{"formula": "HfVSi2O7", "sg": "C2", "xc": "PBEsol", "largest on-site spin moment [μ_B]": 2.284}
{"formula": "Sc3Co2RhPt6", "sg": "No. 12", "xc": "PBEsol", "calculated energy gap [eV]": 0.00}
{"formula": "Ba2Ag4Sn3Bi", "sg": "No. 115", "case": "neutral barium antisite on the silver site (site 2 of 3), 30-atom cell, chemical potentials of the pure elements", "xc": "r2SCAN", "remark": "doubtful", "defect formation enthalpy ΔH_f [eV]": 0.92}
{"formula": "BaIrPtGa2", "sg": "P4/nmm", "xc": "PET-OMat-S (machine-learned potential)", "elastic stiffness constant C44 [GPa]": 35.52, "Poisson's ratio (Hill)": 0.322, "isotropic aggregate V_P [km s⁻¹]": 3.407, "polycrystalline shear wave velocity [km s⁻¹]": 1.747, "Debye temperature (elastic) [K]": 210.2}
{"formula": "RbMnI3", "sg": "No. 2", "case": "neutral lithium interstitial, 30-atom cell, chemical potentials of the pure elements", "xc": "r2SCAN", "remark": "doubtful: it includes the strain energy of another functional's geometry", "defect formation enthalpy ΔH_f [eV]": 0.25}
{"formula": "MoZnInF6", "sg": "No. 149", "case": "neutral hydrogen interstitial, 27-atom host supercell", "xc": "PBEsol", "total spin magnetic moment of the cell [μ_B]": 8, "largest on-site spin moment [μ_B]": 1.913}
{"formula": "Hf2Pt2InSb", "sg": "No. 122", "case": "(1 1 0) slab, 8.9-Å-thick slab", "xc": "r2SCAN", "surface energy γ [J/m^2]": 1.85}
{"formula": "LaPd2F8", "sg": "No. 12", "case": "nickel on the palladium site, substituted fraction x = 1/6", "xc": "HSE06", "remark": "doubtful", "total spin magnetic moment of the cell [μ_B]": 1}
{"formula": "In3GaAsSb3", "sg": "No. 160", "case": "(11-20) slab, 4.5-Å-thick slab", "xc": "PBEsol", "electron affinity [eV]": 3.77}
{"formula": "Ag9PdCu6", "sg": "R3m", "case": "middle pair", "xc": "SG4", "remark": "doubtful", "near-Fermi-level density of states (DOS, window half-width ≈ 0.4 eV) [states/eV per atom]": 0.270}
{"formula": "U3Si2C2", "sg": "No. 139", "case": "neutral hydrogen interstitial, 35-atom cell, chemical potentials of the pure elements", "xc": "PBEsol", "defect formation enthalpy ΔH_f [eV]": 0.17}
{"formula": "DyAu2In", "sg": "Fm-3m", "case": "(110) surface, 4.9 Å film", "xc": "PBEsol+SOC", "net spin moment [μB/atom]": 1.12}
{"formula": "palladium", "sg": "No. 166", "case": "(0001) slab, 6.8-Å-thick slab", "measured": "Pd (fcc, Fm-3m): mean surface energy = 2.1 J/m²", "xc": "MS1", "surface energy γ [J/m^2]": 1.41}
{"formula": "MgTa3B8", "sg": "P6/mmm", "case": "Ca substituting for Mg, 1 in 4", "xc": "r²SCAN+SOC", "near-Fermi-level density of states (DOS, window half-width ≈ 0.4 eV) [states/eV per atom]": 0.225}
{"formula": "Zn6S2Se3Te", "sg": "No. 115", "case": "neutral sulfur vacancy defect, 24-atom host supercell", "xc": "HSE06", "calculated max. energy gap near E_F [eV]": 2.133, "calculated ε(lowest unoccupied) − ε(highest occupied) [eV]": 2.133}
{"formula": "HfZr5GaBi2", "sg": "Amm2", "xc": "HSE12s", "near-Fermi-level density of states (DOS, window half-width ≈ 0.4 eV) [states/eV per atom]": 0.332, "excess enthalpy over a mechanical mixture of P-62m Hf6GaBi2 and P-62m Zr6GaBi2 [meV atom⁻¹]": -14.66}
{"formula": "Ag2SnS2Te", "sg": "No. 36", "case": "(1 0 0) slab, 6.1-Å-thick slab", "xc": "r2SCAN", "surface energy γ [J/m^2]": 0.21}
{"formula": "Zn3Al2Sn3N8", "sg": "Pm", "xc": "r2SCAN", "near-Fermi-level density of states (DOS, window half-width ≈ 0.4 eV) [states/eV per atom]": 0.101}
{"formula": "CaYSeS", "sg": "No. 160", "case": "(11-20) slab, 9.9-Å-thick slab", "xc": "r²SCAN+rVV10", "work function Φ [eV]": 2.39}
{"formula": "InAlN2", "sg": "No. 25", "case": "scandium on the indium site (site 1 of 2), substituted fraction x = 1/12", "measured": "Al0.5In0.5N (alloy, wurtzite, P63mc): optical gap = 2.56 eV (film, sputtered on sapphire, degenerate n-type 10^20-10^21 cm-3, Burstein-Moss shifted)", "xc": "r2SCAN", "calculated max. energy gap near E_F [eV]": 1.446, "calculated ε(lowest unoccupied) − ε(highest occupied) [eV]": 1.446}
{"formula": "Ta3VPt4", "sg": "Fmm2", "xc": "SevenNet-0 (machine-learned potential)", "incompressibility [GPa]": 234}
{"formula": "TaGaOBr2Cl2", "sg": "No. 1", "xc": "LDA", "remark": "doubtful: it includes the strain energy of another functional's geometry", "excess enthalpy over a mechanical mixture of C2 TaGaOCl4 and C2 TaGaOBr4 [meV atom⁻¹]": 5.028}
{"formula": "TaCrGaC", "sg": "No. 164", "case": "(11-20) slab, 6.0-Å-thick slab", "xc": "PBEsol", "work function Φ [eV]": 3.99}
{"formula": "Ge11Si", "sg": "C2", "case": "Ga substituting for Ge (site 1 of 6), 1 in 44", "xc": "r²SCAN+SOC", "remark": "doubtful: it includes the strain energy of another functional's geometry", "ΔE_sub [eV]": -0.08}